FeSi-type CrSi, neutral Si-on-Cr antisite defect (SiCr), 32-atom supercell by GGA-PBEsol → density of states within about 0.4 eV of the Fermi level 0.919 states/eV per atom
rhombohedral ZrHfN2 in R-3m by GGA-PBE → density of states within about 0.4 eV of the Fermi level 0.311 states/eV per atom
cubic Ir2TiZn in Fm-3m by r²SCAN → density of states within about 0.4 eV of the Fermi level 0.118 states/eV per atom
monoclinic Ag2Li in P2/m by r²SCAN → density of states within about 0.4 eV of the Fermi level 0.252 states/eV per atom
tetragonal Zr3HfCN3 in I4mm by r²SCAN → density of states within about 0.4 eV of the Fermi level 0.260 states/eV per atom
cubic Laves phase Ir2Y by GGA-PBEsol → density of states within about 0.4 eV of the Fermi level 0.721 states/eV per atom
W6MoN7 in Cm, neutral W vacancy (site 3 of 6), 42-atom cell by r²SCAN → density of states within about 0.4 eV of the Fermi level 0.424 states/eV per atom
orthorhombic MoW2NbS8 in Pmm2, neutral S-on-W antisite defect (SW) (site 1 of 2), 24-atom supercell by r2SCAN+D3(BJ) → density of states within about 0.4 eV of the Fermi level 0.147 states/eV per atom